r²SCAN, an upper bound run on MgZn4Se5 [Cmc21] finished: ferroelectric double-well depth = 167.3 meV per atom, polarisation reversal barrier = 167.3 meV per atom